{"compound": "MgCu₆Zn₆", "space_group": "No. 191", "method": "PET-MAD-S 1.6 (machine-learned potential)", "compression modulus [GPa]": 105}
{"compound": "ordered TaSe₁.₇₅S₀.₂₅", "space_group": "No. 8", "method": "r2SCAN+D3(BJ)", "density of states within about 0.4 eV of the Fermi energy [states/eV per atom]": 0.490}